Simulation summary

- h-BN, aluminum–oxygen complex (Al_B–O_N), expt. lattice, Q = +1: r2SCAN meta-GGA (remark: such values missed their lab check) N 1s binding-energy shift from the defect-free crystal in the initial-state approximation (average of 2 atoms 2.1 Å from the defect center) -0.28 eV, N 1s binding energy shift relative to defect-free bulk in the initial-state approximation (single atom 2.5 Å from the defect centre) 2.40 eV, N 1s binding-energy shift from the defect-free crystal in the initial-state approximation (average of 2 atoms 2.6 Å from the defect center) 1.19 eV, N 1s binding-energy shift from the defect-free crystal in the initial-state approximation (average of 2 atoms 3.2 Å from the defect center) 1.10 eV